Simulation summary

At the PET-OMat-S (machine-learned potential) level, PdAl4Si (space group R-3m) shows a V/N of 17.8 Å3/atom.

According to DFT (r2SCAN), Ba4As2HBr (space group R-3m) (+3% biaxial strain in the (0001) plane, other dimensions held) has a mean nearest-neighbour distance of 3.323 Å, a shortest Br nearest-neighbour distance of 3.609 Å and a longest center-to-vertex distance in the Br coordination polyhedron of 3.609 Å.

At the DFT-PBEsol level, Cd3ZnS3Te (space group Pm) (-1% biaxial strain in the (010) plane) shows an E_strain of 1.333 meV per atom and a mean biaxial stress (tension positive) of -0.834 GPa.

According to rigid-ion Morse (force field), scheelite-type zirconium orthogermanate (+1.5% biaxial strain in the (001) plane) has an E_strain of 8.573 meV per atom and a mean biaxial stress (tension positive) of 8.429 GPa.

At the DFT (r2SCAN) level, Cs2GeCl5I (space group I4mm) (-0.75% biaxial strain in the (110) plane) shows a static k value of 6.4.

At the hybrid DFT (HSE06) level, Cs2PdSe2 (space group Immm) shows a formation enthalpy of -1.04 eV per atom.

According to DFT-PBEsol, Y2AsN (space group P4/mmm) (remark: without LO-TO splitting) has a highest Γ-point phonon frequency of 292 1/cm.

At the MACE-MPA-0 (machine-learned potential) level, rhombohedral BaPt3 (space group R-3m, No. 166) (-4.5% uniaxial strain along [11-20], other dimensions held) shows a wavenumber of the lowest-lying optical phonon at the Brillouin zone centre (negative if imaginary) of 37.47 1/cm.

At the AM05 level, cubic Mo3Rh (space group Pm-3n, No. 223) (on the lattice of Nb3Rh) shows a density of electronic states g(E) within roughly 0.2 eV on either side of the Fermi level of 1.508 states/eV per atom.

At the DFT-PBEsol level, Hf2CN4 (space group P-3m1) shows a static k value of 18.0.

According to LAK, WTiMo2Te8 (space group Pmm2) has a calculated bandgap energy of 0.00 eV.

According to MACE-MPA-0 (machine-learned potential), Li5PS (space group P4/mmm) has a V/N of 14.4 Å3/atom.

According to DFT (r2SCAN), trigonal F6GaInMn (space group P312, No. 149) has a magnetic moment of 0.56 μB per atom.

According to LC-ωPBE, monoclinic Cl4GaMoO (space group C2, No. 5) has a calculated bandgap energy of 6.53 eV.

According to MACE-MPA-0 (machine-learned potential), hexagonal InPd5 (space group P-62m, No. 189) (remark: without LO-TO splitting) has a highest Γ-point phonon frequency of 187 1/cm.

At the DFT-PBEsol level, Ca2O2Br3 (space group C2/m) shows a K0 of 15 GPa.

At the Stillinger-Weber (force field) level, Cd4HgSeTe4 (space group I-4) (-1.2% uniaxial strain along [110]) shows an E_strain of 0.725 meV per atom and a longitudinal stress in uniaxial tension (+) or compression (−) of -0.603 GPa.

According to DFT-PBEsol, SrAgO2 (space group P4/mmm) has a V/N of 14.5 Å3/atom.

According to SevenNet-l3i5 (machine-learned potential), tetragonal CdPt3 (space group P4/mmm, No. 123) has a V/N of 16.7 Å3/atom.

At the DFT-PBEsol level, Ti4GaSiN2 (space group P-6m2) shows a K0 of 182 GPa.

At the evGW0@r2SCAN level, AgCuAl2Te4 (space group I-4) (+3% biaxial strain in the (100) plane, other dimensions held) shows a calculated min. direct gap of 1.768 eV.

At the DFT-PBEsol level, monoclinic Br2I4NaRb2Rh (space group C2/m, No. 12) (at 2 GPa) (remark: doubtful) shows a static k value of 10.2.

At the AK13 level, monoclinic HfLu2O5 (space group C2/c, No. 15) shows an average electron effective mass of 1.82 m0.

According to hybrid DFT (HSE06), tetragonal NiRuTa2 (space group P4/mmm, No. 123) has a density of electronic states g(E) within roughly 0.2 eV on either side of the Fermi level of 0.623 states/eV per atom, an average electron speed at the Fermi level of 6.120 10⁵ m/s, an arithmetic mean of the Voigt and Reuss shear moduli of 66.46 GPa, an isotropic Young's modulus in the Voigt–Reuss–Hill (VRH) scheme of 183.0 GPa, an elastic modulus C11 of 294.1 GPa and an elastic modulus C12 of 223.9 GPa.

According to PET-OMAD-S (machine-learned potential), tetragonal ordered Hf0.5Zr0.5Zn (space group P4mm, No. 99) has an arithmetic mean of the Voigt and Reuss shear moduli of 45.84 GPa, an isotropic Young's modulus in the Voigt–Reuss–Hill (VRH) scheme of 118.6 GPa, an elastic modulus C11 of 136.6 GPa, an elastic modulus C12 of 62.69 GPa, an elastic modulus C13 of 80.29 GPa and an elastic modulus C33 of 146.4 GPa.

According to HSEsol, Heusler Ru2SnTi (remark: without LO-TO splitting) has a highest Γ-point phonon frequency of 248 1/cm.

At the DFT (r2SCAN) level, tetragonal Ga2MgSc3 (space group P4/mmm, No. 123) shows a V/N of 20.0 Å3/atom.

According to DFT (r2SCAN), orthorhombic dicalcium germanate (space group Ama2, No. 40) (remark: without LO-TO splitting) has a highest Γ-point phonon frequency of 755 1/cm.

At the MS1 level, cubic AlLuMgY (space group F-43m, No. 216) (on the lattice of MgLaYAl) shows a density of electronic states g(E) within roughly 0.2 eV on either side of the Fermi level of 0.580 states/eV per atom and an average electron speed at the Fermi level of 4.401 10⁵ m/s.

At the rVV10 level, hexagonal AgNbRu (space group P63/mmc, No. 194) shows a V/N of 16.9 Å3/atom.

According to PET-OMat-S (machine-learned potential), Mn3Ni2 (space group P4/mmm) (remark: doubtful: it relaxed to a cell whose proportions differ from the given one's by over 8%) has a V/N of 12.2 Å3/atom.

According to DFT-PBEsol, Ba4CaTe5 (space group I4/mmm) (remark: doubtful) has an average electron effective mass of 0.36 m0.